According to PBEsol, a (11$\bar{2}$0) slab of Fe$_5$Pt [#166] (5.8 Å film) (remark: not the ground state) has a specific surface energy of 1.61 J/m2.
At the HSE06 level, a (010) slab of CuZn$_3$Ga [#63] (11.5 Å film) (remark: doubtful: it includes the strain energy of another functional's geometry) shows a specific surface energy of 0.95 J/m2.
According to r2SCAN, the (001) surface of TaV5W6 [Immm] (6.5 Å film) has a specific surface energy of 3.29 J/m2.
According to PET-MAD-S 1.6 (machine-learned potential), a (100) slab of Th$_2$Pd$_2$In [#127] (7.8 Å film) has a specific surface energy of 1.51 J/m2.
According to r2SCAN, a (110) slab of MgHfNiZn [#216] (11.1 Å film) has a specific surface energy of 1.61 J/m2.
According to HSE06, the (11-20) surface of TaVN [P3m1] (4.5 Å film) (remark: doubtful: it includes the strain energy of another functional's geometry) has a specific surface energy of 2.84 J/m2.
According to AM05, a (11$\bar{2}$0) slab of Co$_2$NiAl$_4$ [#160] (5.4 Å film) (remark: doubtful: it includes the strain energy of another functional's geometry) has a specific surface energy of 2.04 J/m2.
According to HISS+SOC, a (11$\bar{2}$0) slab of BaPtZnIn [#160] (4.5 Å film) (remark: doubtful: it includes the strain energy of another functional's geometry) has a specific surface energy of 0.74 J/m2.
At the r2SCAN+SOC level, the (100) surface of Rb2CuAuCl2Br4 [I4/mmm] (14.8 Å film) (remark: doubtful: it includes the strain energy of another functional's geometry) shows a specific surface energy of 0.14 J/m2.
According to r2SCAN, the (110) surface of NiBiO4 [I41md] (9.5 Å film) has a specific surface energy of 0.85 J/m2.
According to r2SCAN, a (110) slab of Y$_5$IrZn$_4$ [#123] (4.9 Å film) has a specific surface energy of 1.17 J/m2.
At the LDA level, a (010) slab of IrSb$_2$ [#14] (9.8 Å film) (remark: doubtful: it includes the strain energy of another functional's geometry) shows a specific surface energy of 1.44 J/m2.